| Compound | Symmetry | Case | Method | Remark | Result |
|---|---|---|---|---|---|
| h-BN | - | silicon substituting for boron, spin magnetic moments of 0 and 1 μB in charge states +1 and 0, respectively | r²SCAN | one vibration describes it poorly; such values missed their lab check | S (q = +1, from the q = 0 geometry) 40; effective harmonic phonon energy of the q = +1 potential energy curve in the +1/0 configuration coordinate diagram 42 meV; effective harmonic phonon energy of the q = 0 potential energy curve in the +1/0 configuration coordinate diagram 25 meV; free-to-bound emission linewidth at 0 K (hole capture in charge state 0) 0.44 eV |
| reorganized amorphous Si3N4 network with fluorine and NH present | - | one impact of a neutral 50 eV Ar atom, incident at 55° from the normal, on a line that passes 0.90 Å from H 0.7 Å above the top and 0.89 Å from N at the top, slab at 0 K | RPBE on r²SCAN geometries | not checked against measurements; one trajectory, not a mean; a learned potential made the glass | post-impact energy of the relaxed slab and all species leaving it, kinetic energy excluded, with respect to the original slab and the isolated projectile 5.95 eV |
| adsorbed Si2Cl6 on the Ni-terminated δ-phase Ni2Si(100) slab (lattice parameters b < a < c) with a preadsorbed CH2CHCH2 coverage of 1.9 nm⁻² | - | 1.05 nm² surface supercell | RPBE//rev-vdW-DF2 | the same calculation in rev-vdW-DF2 missed its lab check on clean surfaces | adsorption energy, with more negative values meaning stronger binding 0.86 eV; shift in adsorption energy vs. the clean surface (positive if weaker) 0.59 eV |
| Ta4N5 | I4/m, No. 87 | bound O–vacancy pair, with the vacancy on the N site,, most stable N vacancy site, O with 5 Ta and 1 N neighbors | r²SCAN | - | Bader charge on O -1.40 e; O Bader volume 11.2 Å³ |
| CH2CHCCH adsorbed on the (10-11) facet of Ni2Al3 with Al as the terminating layer | - | - | detailed balance with unit sticking on r²SCAN+rVV10//rev-vdW-DF2 | the same calculation in rev-vdW-DF2 missed its lab check on binding energies | desorption rate constant at 200 °C, log10(k/s⁻¹) -22.3; desorption rate constant at 300 °C, log10(k/s⁻¹) -15.1; desorption rate constant at 400 °C, log10(k/s⁻¹) -10.0 |
| gas-phase protolysis Ru(Me-amd)2(CO)2 + (CH3)3CNH2 → Ru((CH3)3CNH)(Me-amd)(CO)2 + HMe-amd | - | HMe-amd: N,N'-dimethylacetamidine, Me-amd: N,N'-dimethylacetamidinate | PW6B95-D3(BJ)//ωB97X-D3(BJ) | the same calculation in ωB97M-V missed its lab check on activation energies; the saddle lies below the separated products | activation enthalpy at 298 K relative to the separated reactants on the singlet surface -16.5 kJ mol⁻¹ |
| gaseous AlCl2(NHtBu) | - | name: (tert-butylamido)dichloroaluminium | binary-encounter-Bethe (BEB) theory on G0W0 levels//ωB97X-D3(BJ) | this method missed its lab check | peak electron-impact total ionization cross section (TICS) 23.2 Å² |
| Al(CH3CH(CH2)CH3)(acac)* → Al(CH3CH(CH2)CH3)* + acac* on Al/Ru-terminated RuAl(110) | - | acac: acetylacetonate | RPBE//rev-vdW-DF2 | this method puts whole depositions too far uphill | ΔE_r (each adsorbed species calculated separately) 0.18 eV |